{"compound": "TiAl2", "space_group": "I41/amd", "system": "Ni substituting for Ti, 1 in 8", "method": "HSE06", "substitution energy [eV]": 0.86}